Crystal & Space group & System & Method & Result & measured \\
\hline
Fe4Ni & I4/m & - & r2SCAN & magnetic moment per atom 2.39 Bohr magnetons per atom & Fe0.8Ni0.2 (alloy): saturation moment per atom 2.22 μB \\
MgNi2O4 & I4_1/amd & double counting: following, bands: r2scan, kelvin: 600 & r2SCAN+DMFT at 600 K & spectral weight on magnetic ions normalised to the total at the poorer edge of the DMFT energy gap, assigned 0 if there is no gap or a broad band sets it 57 % & - \\